## In2SnI4 (C2/m)
DFT (PBEsol) results
formation enthalpy: -0.59 eV atom⁻¹